Computed values

rev-vdW-DF2//r2SCAN+rVV10 predicts that the reaction Al* + 3 F* + 2 Hdmae(g) → AlF(dmae)2(g) + 2 HF(g) (dmae = 2-dimethylaminoethoxide) at the added Al atom (originally bonded to 5 F) on α-AlF₃(011̄2) carrying one AlF₃ adspecies (1.92 nm² surface cell) (remark: r2SCAN+rVV10 missed its lab check on which materials etch) has an overall reaction energy per atom removed of 1.98 eV. r2SCAN on r2SCAN+rVV10 geometries gives a surface Zn atom (bonded to 3 F and O, and to Cl of the adsorbate; 1.4 Å below the adsorbate-free surface's top heavy atom) beside reacted SiH2Cl2 (split into ClFH2Si (with F from the slab, with no bond to the surface) and Cl (on Zn)) on fluorinated w-ZnO(101̄0), 11.9 F nm⁻² (0.75 nm⁻² coverage) (remark: the surface is metastable, as it has a lower form; other products may be lower) a net Bader charge of the zinc atom in the ground state of 1.38 e and a Bader charge of Zn with the core hole (hole charge included) of 1.97 e.